{"formula": "Rh2BaSb", "sg": "#166", "xc": "r2SCAN+rVV10", "shear modulus G [GPa]": 28.0, "Young's modulus [GPa]": 74.4, "Poisson ratio": 0.33, "theoretical density [g/cm^3]": 7.95, "K [GPa]": 68.9, "universal anisotropy index A^U": 2.2}
{"formula": "InAuAgZr", "sg": "#216", "xc": "r²SCAN", "L* value": 77, "redness (a*)": -2, "colour coordinate b*": -2, "C* value in CIELAB color space": 3}
{"formula": "Sr2LaTa3O11", "sg": "Immm", "xc": "r²SCAN", "C44 [GPa]": 37.3, "C55 [GPa]": 68.4, "C66 [GPa]": 106}
{"formula": "ZnAg14Cu", "sg": "#38", "xc": "r²SCAN", "worst-axis resistivity scaling figure of merit ρ_0 × λ [×10⁻¹⁶ Ω m²]": 13.3}
{"formula": "Mn3V3Si2", "sg": "#155", "xc": "r²SCAN", "V 3d contribution to N(E_F) in states per eV per V atom": 0.74, "Mn 3d contribution to N(E_F) in states per eV per Mn atom": 0.78, "Si 3p contribution to N(E_F) in states per eV per Si atom": 0.13}
{"formula": "SrGe2B2O8", "sg": "#62", "xc": "HSE", "calculated direct band gap [eV]": 5.94, "calculated band-gap energy (incl. SOC) [eV]": 5.94}
{"formula": "BiAl2La5", "sg": "#140", "xc": "r²SCAN", "La 5d PDOS per atom integrated over occupied states": 2.2, "centre of gravity of the occupied La 5d states with respect to the Fermi energy [eV]": -1.32, "La 4f PDOS per atom integrated over occupied states": 0.1, "centre of gravity of the occupied La 4f states with respect to the Fermi energy [eV]": -0.99, "Al 3p PDOS per atom integrated over occupied states": 2.1, "centre of gravity of the occupied Al 3p states with respect to the Fermi energy [eV]": -1.20}
{"formula": "Zn2Ni5Ta", "sg": "#139", "xc": "r²SCAN", "L* value": 85, "redness (a*)": -3, "colour coordinate b*": 5, "C* value in CIELAB color space": 6}
{"formula": "Ti3Ni2Rh", "sg": "P2/m", "xc": "r²SCAN", "L* value": 74, "redness (a*)": 5, "colour coordinate b*": -3, "C* value in CIELAB color space": 6}
{"formula": "Pt12RuMn3", "sg": "#123", "xc": "r²SCAN", "density of states at the Fermi level [per eV per atom]": 0.72}
{"formula": "EuSeO3Br", "sg": "#62", "xc": "HSE", "calculated E_g [eV]": 2.3}
{"formula": "FeWV2", "sg": "#123", "xc": "r²SCAN", "V local moment [Bohr magnetons]": -0.83, "W local moment [Bohr magnetons]": 0.31, "Fe local moment [Bohr magnetons]": 2.38}